DFT results

| Formula | Symmetry | System | Functional | Surface energy [J/m2] |
|---|---|---|---|---|
| Mg2AgGaS4 | I-42m | (100) surface, 5.7 Å film | SevenNet-0 (machine-learned potential) | 0.78 |
| CaBi2O4 | C2/m | (110) surface, 13.3 Å film | SevenNet-0 (machine-learned potential) | 0.49 |
| tungsten aluminum oxide WAlO4 | P21/c, No. 14 | (010) surface plane, slab thickness = 4.5 Å | r²SCAN | 1.06 |
| vanadium chromium manganese germanide VCrMnGe | F-43m, No. 216 | (110) surface plane, slab thickness = 4.1 Å | MACE-MPA-0 (machine-learned potential) | 1.88 |